Calculations on antipolar orthorhombic Pbca ZrO2 with a lanthanum cation fraction of 6.25% and a compensating oxygen-vacancy concentration of 1.56% of O sites (Zr30La2O63 SQS supercell, one configuration, matched to the polar phase's (111) plane at -1% biaxial strain, own lowest-energy orientation) with HSE06 on r2SCAN+rVV10 geometries (remark: not checked against measurements) yield a highest filled level relative to the polar Pca21 film's (aligned at the anions) of -0.04 eV and a lowest empty level relative to the polar Pca21 film's (aligned at the anions) of 0.01 eV.
Calculations on tetragonal (P42/nmc) Hf0.5Zr0.5O2 with Ca on 6.25% of the cation sites and compensating vacancies on 3.12% of the O sites (clamped to the polar phase's (001) plane at +2% biaxial strain, in its own lowest orientation, one quasi-random Hf15Zr15Ca2O62 cell) with HSE06 on r2SCAN+rVV10 geometries (remark: not checked against measurements; the tetragonal cell is distorted, and is tetragonal only on average) yield a highest filled level relative to the polar Pca21 film's (aligned at the anions) of -0.05 eV and a lowest empty level relative to the polar Pca21 film's (aligned at the anions) of 0.53 eV.
Calculations on polar orthorhombic (Pca21) Hf0.5Zr0.5O2 with Sc on 12.5% of the cation sites and compensating vacancies on 3.12% of the O sites (clamped to the polar phase's (111) plane at 0% biaxial strain, in its own lowest orientation, one quasi-random Hf14Zr14Sc4O62 cell) with HSE06 on r2SCAN+rVV10 geometries (remark: not checked against measurements) yield a highest filled level relative to the polar Pca21 film's (aligned at the anions) of 0.00 eV and a lowest empty level relative to the polar Pca21 film's (aligned at the anions) of 0.00 eV.
Calculations on P42/nmc-phase Hf0.5Zr0.5O2 whose cation sites are 6.25% Sr and whose O sites are 3.12% vacant, the vacancies compensating the dopant (Hf15Zr15Sr2O62 SQS supercell, one configuration, matched to the polar phase's (001) plane at 0% biaxial strain, own lowest-energy orientation) with HSE06 on r2SCAN+rVV10 geometries (remark: not checked against measurements; the tetragonal cell is distorted, and is tetragonal only on average) yield a highest filled level relative to the polar Pca21 film's (aligned at the anions) of -0.04 eV and a lowest empty level relative to the polar Pca21 film's (aligned at the anions) of 0.43 eV.
Calculations on polar orthorhombic Hf0.5Zr0.5O2 (space group 29) with a cation-site Sn fraction of 6.25% (Hf15Zr15Sn2O64 SQS supercell, one configuration, matched to the polar phase's (001) plane at 0% biaxial strain, own lowest-energy orientation) with HSE06 on r2SCAN+rVV10 geometries (remark: not checked against measurements) yield a highest filled level relative to the polar Pca21 film's (aligned at the anions) of 0.00 eV and a lowest empty level relative to the polar Pca21 film's (aligned at the anions) of 0.00 eV.
Calculations on Ba-doped m-Hf0.5Zr0.5O2 (P21/c), 6.25 cat% Ba, with 3.12% compensating O vacancies (Hf15Zr15Ba2O62 SQS supercell, one configuration, matched to the polar phase's (111) plane at 0% biaxial strain, own lowest-energy orientation) with HSE06 on r2SCAN+rVV10 geometries (remark: not checked against measurements) yield a highest filled level relative to the polar Pca21 film's (aligned at the anions) of 0.00 eV and a lowest empty level relative to the polar Pca21 film's (aligned at the anions) of -0.12 eV.
Calculations on m-phase Hf0.5Zr0.5O2 with P21/c symmetry (Hf16Zr16O64 SQS supercell, one configuration, matched to the polar phase's (101) plane at +3% biaxial strain, own lowest-energy orientation) with HSE06 on r2SCAN+rVV10 geometries (remark: not checked against measurements) yield a highest filled level relative to the polar Pca21 film's (aligned at the anions) of -0.24 eV and a lowest empty level relative to the polar Pca21 film's (aligned at the anions) of 0.00 eV.
With HSE06 on r2SCAN+rVV10 geometries, we obtain for antipolar orthorhombic Pbca Hf0.5Zr0.5O2 with a barium cation fraction of 3.12% and a compensating oxygen-vacancy concentration of 1.56% of O sites (Zr16Hf15BaO63 SQS supercell, one configuration, matched to the polar phase's (111) plane at +2% biaxial strain, own lowest-energy orientation) (remark: not checked against measurements) a highest filled level relative to the polar Pca21 film's (aligned at the anions) of -0.05 eV and a lowest empty level relative to the polar Pca21 film's (aligned at the anions) of -0.01 eV.
With HSE06 on r2SCAN+rVV10 geometries, we obtain for Hf0.5Zr0.5O2 with the monoclinic P21/c structure and 12.5% cationic substitution by Ce (Hf14Zr14Ce4O64 SQS supercell, one configuration, matched to the polar phase's (001) plane at 0% biaxial strain, own lowest-energy orientation) (remark: not checked against measurements) a highest filled level relative to the polar Pca21 film's (aligned at the anions) of -0.09 eV and a lowest empty level relative to the polar Pca21 film's (aligned at the anions) of 0.09 eV.
Calculations on polar orthorhombic Hf0.5Zr0.5O2 (space group 29) with a cation-site Ce fraction of 6.25% (Hf15Zr15Ce2O64 SQS supercell, one configuration, matched to the polar phase's (001) plane at +3% biaxial strain, own lowest-energy orientation) with HSE06 on r2SCAN+rVV10 geometries (remark: not checked against measurements) yield a highest filled level relative to the polar Pca21 film's (aligned at the anions) of -0.01 eV and a lowest empty level relative to the polar Pca21 film's (aligned at the anions) of 0.07 eV.
With HSE06 on r2SCAN+rVV10 geometries, we obtain for HfO2 in the orthorhombic Pbcn structure with 12.5% Al on the cation sublattice and 3.12% charge-compensating vacancies on the O sublattice (Hf28Al4O62 SQS supercell, one configuration, matched to the polar phase's (001) plane at 0% biaxial strain, own lowest-energy orientation) (remark: not checked against measurements; a more distorted form of the stress-free polar phase is lower) a highest filled level relative to the polar Pca21 film's (aligned at the anions) of -0.21 eV and a lowest empty level relative to the polar Pca21 film's (aligned at the anions) of -0.05 eV.
With HSE06 on r2SCAN+rVV10 geometries, we obtain for polar orthorhombic (Pca21) ZrO2 (clamped to the polar phase's (011) plane at -1% biaxial strain, in its own lowest orientation) (remark: not checked against measurements) a highest filled level relative to the polar Pca21 film's (aligned at the anions) of 0.00 eV and a lowest empty level relative to the polar Pca21 film's (aligned at the anions) of 0.00 eV.